Calculated properties

At the r2SCAN level, a Zn atom (bonded to 5 O; 3.92 Å from the defect) at an O vacancy (charge 0; the missing O was bonded to 1 In, 2 Ga and 1 Zn; nearest metals Zn at 1.5 Å, Ga at 1.7 Å, Ga at 2.3 Å, In at 2.4 Å and Ga at 3.7 Å) in a-InGaZnO<sub>4</sub> at a low density of 5.53 g/cm³ (remark: such values missed their lab check; a learned potential made the glass) shows a quadrupole coupling C_Q of ⁶⁷Zn of 30.5 MHz and a field-gradient asymmetry η of 0.76.